crystal; space group; case; theory; electron-phonon coupling λ in r2SCAN, with any correction for spin-orbit coupling
Ti4NbN4; I4/m; spin-orbit: if heavy; linear response in r2SCAN; 0.51
Rb3Ag; P21/m; spin-orbit: if heavy; linear response in r2SCAN; 0.13
tetragonal Sc2ZrBC3; P4/mmm, tetragonal; spin-orbit: if heavy; linear response in r2SCAN; 0.27
cubic Y6Al2O; Fm-3m, cubic; spin-orbit: if heavy; linear response in r2SCAN; 0.56
hexagonal LaAg3Zn2; P6/mmm, hexagonal; spin-orbit: if heavy; linear response in r2SCAN; 0.52
cubic Sc3AlO; Pm-3m, cubic; spin-orbit: if heavy; linear response in r2SCAN; 0.41
orthorhombic CrRu3B8; Pmm2, orthorhombic; spin-orbit: if heavy; linear response in r2SCAN; 0.24
monoclinic ScNb5C6; C2/m, monoclinic; spin-orbit: if heavy; linear response in r2SCAN; 0.69
TiVC2; I41/amd; spin-orbit: if heavy; linear response in r2SCAN; 0.56
trigonal Sc4Nb5C4N5; P-3m1, trigonal; spin-orbit: if heavy; linear response in r2SCAN; 0.98
tetragonal Zr3Al2; P42/mnm, tetragonal; spin-orbit: if heavy; linear response in r2SCAN; 0.98
rhombohedral Sc3Nb4C3N4; R-3m, rhombohedral; spin-orbit: if heavy; linear response in r2SCAN; 0.93